First-principles data

formula & case & theory & calculated minimum direct energy gap [eV] \\
\hline
MgSnSSe & ultrathin sheet & HSE06 & 2.424 \\